DFT results

| compound | symmetry | theory | result |
|---|---|---|---|
| LuPS₄ (lutetium thiophosphate) | P1̄ | r2SCAN+rVV10 | electron mass (at 19° from [110]) 0.59 m_e; electron mass (at 20° from [1−10]) 0.72 m_e; electron mass (at 18° from c) 3.1 m_e |
| Sr₃MnRuO₇ | I4mm | r2SCAN+U | nearest neighbours (Mn–O) 1.89 Å; nearest neighbours (Ru–O) 1.92 Å; nearest neighbours (Sr–O) 2.42 Å |
| AgCu3Ta4O12 | Im-3 | r²SCAN | mean Bader basin volume (Ag) 15.4 Å³; mean Bader basin volume (Cu) 11.1 Å³; mean Bader basin volume (Ta) 9.1 Å³; mean Bader basin volume (O) 11.4 Å³ |
| Ni₅Cu₇ | Cmmm | r²SCAN | states at the Fermi level per eV per atom of its element (Ni 3d) 1.12; states at the Fermi level per eV per atom of its element (Cu 3d) 0.13 |